{"compound": "(11-20)-oriented SrMg2F6 surface", "space_group": "P-31m", "system": "5.2 Å slab", "method": "TASK", "remark": "doubtful: the result may have an error that comes from the set-up or the analysis", "theoretical band-gap energy [eV]": 8.80}
{"compound": "(100)-oriented CaRuCuSi2 surface", "space_group": "I-4m2", "system": "8.0 Å slab", "method": "HSE06 hybrid DFT", "theoretical band-gap energy [eV]": 0.00}
{"compound": "Ta4N5", "system": "(100) film, about 14 Å thick, with O for the outermost N", "method": "HSE06 hybrid DFT", "theoretical band-gap energy [eV]": 0.00}
{"compound": "Zn2SnGeP4", "space_group": "Pm", "method": "DFT (PBEsol)", "theoretical band-gap energy [eV]": 0.00}